Simulation summary

## C₂LiMnO₆ (space group P1̄, no. 2)
HSE06 results
calculated band gap: 3.04 eV

## AlS₃Y (space group Ama2, no. 40)
HSE06 results
calculated least direct gap: 3.28 eV
calculated band gap with spin-orbit coupling: 3.28 eV

## Fe₃Ga₃Mn₂ (space group Cmmm, no. 65)
r2SCAN results
net magnetic moment: 1.62 μB/atom

## Ca₃NiSn₃ (space group C2/m, no. 12)
r2SCAN results
density: 4.85 g/cm³
energy above competing phases: -1 meV/atom
cohesive energy: 3.60 eV/atom
states at Fermi level: 0.36 per eV per atom

## AlNZr₃ (space group Pm3̄m, no. 221)
r²SCAN+rVV10 results
net magnetic moment: 0.00 μB/atom

## Ag2TeO3 (space group P21/c)
HSE06+D3 results
net magnetic moment: 0.00 μB/atom

## O₇Pr₂Sn₂ (space group Fd3̄m, no. 227)
HSE06 results
remark: 4f levels left out
calculated least direct gap: 4.45 eV

## O₅SrV₂ (space group Pmmn, no. 59), ion: Li, by: interstitial, directions: 1
a search for hops corrected in HSE06 (with a learned potential, which alone relaxed some or all structures) results
migration barrier for interstitial Li along the easiest path, by HSE06: 0.41 eV

## BeCdSn2As4 (space group I-4), (211) surface
r²SCAN+rVV10 results
surface energy: 0.84 J/m2

## AgCa₂F₈La (space group I4/mmm, no. 139)
r2SCAN results
density: 4.53 g/cm³
energy above competing phases: 38 meV/atom
cohesive energy: 5.28 eV/atom

## (101̄4)-oriented GeTeTm₂ surface (space group R3̄m, no. 166)
r2SCAN results
remark: on (10−14), next to Ge and Tm
barrier to splitting adsorbed N2 in r2SCAN: 0.53 eV
energy of N2's fragments side by side in r2SCAN: -1.20 eV

## N₄O₃Si₃Y₂ (space group P4̄2₁m, no. 113)
PBEsol results
bulk modulus: 165 GPa